First-principles data

Mg3MoN3 (Cmcm), (001) slab, thickness t = 4.4 Å; GGA-PBEsol; conduction band minimum below the vacuum level: 2.9 eV
AlCl6Co, Rh incorporated on the Co sublattice in a sheet, site fraction 1/4; HISS; ionization energy: 9.0 eV
Al5As7Ga3P (Pm); r²SCAN; unit cell dimension a: 9.780 Å; lattice constant b: 3.996 Å; unit-cell parameter c: 9.783 Å
orthorhombic perovskite zinc metagermanate, Mo incorporated on the Ge sublattice, site fraction 1/8; HSE06; energy of substitution: -0.2 eV